Task: estimate the LDA result for Lu/Ta co-substituted Pca2₁ HfO₂ (Lu on 6.25% of cation sites, Ta on 6.25% of cation sites) (fully relaxed Hf₂₈Lu₂Ta₂O₆₄ supercell, one special quasi-random structure) (remark: not checked against measurements).
Answer: K_VRH 235 GPa and shear modulus (Voigt–Reuss–Hill average) 118 GPa

Q: What does r²SCAN + T-matrix and Boltzmann transport give for tin on a lattice site in c-Si (uncharged) (remark: this method missed its lab check)?
A: The defect concentration nd that lowers κL by 10% at room temperature is 3.3e+18 per cm³ and the defect concentration nd that lowers κL by 50% at room temperature is 7.8e+19 per cm³.

Task: estimate the transition-state theory on optB88-vdW//r²SCAN+rVV10 result for the reaction Mo(C6H6)2 → C12H11Mo* + H* (by C-H scission) at a full inhibitor layer of butanethiol (bound by BuSH → C4H9S* + ½ H2; 5.9 per nm²) on bare molybdenum(110) (1.54 nm² supercell, gas pressure 10 Pa) (remark: not checked against measurements; a structure isn't fully relaxed; from a constrained structure, not a true saddle; the final products' energy is unknown; the inhibitors move aside, over an unknown barrier; with estimated vibrations).
Answer: log10 of the net turnover frequency in s⁻¹ at 150 °C, neglecting competing reactions -77.0, log10 of the net turnover frequency in s⁻¹ at 250 °C, neglecting competing reactions -62.4 and log10 of the net turnover frequency in s⁻¹ at 350 °C, neglecting competing reactions -52.5

Q: What does r2SCAN give for an In atom (bonded to 6 O; to 5 O without the defect; 2.55 Å from the defect) at interstitial H (charge -1; as a hydroxyl; nearest metals In at 2.5 Å, In at 2.8 Å, In at 2.8 Å, In at 3.1 Å and In at 3.4 Å) in amorphous In-Zn oxide (In:Zn = 2:1) (remark: not checked against measurements; a learned potential made the glass; metals trap two of the electrons, and in HSE06 such forms are almost never as stable as charge +1; includes a lasting rearrangement of the glass; without the cell's charged background, about 0.2 eV higher per unit of positive charge; with the core hole its sign may differ)?
A: The initial-state indium 1s core-electron binding energy minus its mean value in the film without defects is -0.15 eV and the In 1s binding energy shift in the initial-state approximation, relative to the same atom without the defect is -0.46 eV.